Computed values

According to r2SCAN, C bound to the Si vacancy in rhodium monosilicide [Pnma] (C next to 5 Rh) has a d_min(C-Rh) of 2.13 Å and a C–vacancy distance (vacancy on the nearest ideal Si site) of 0.43 Å.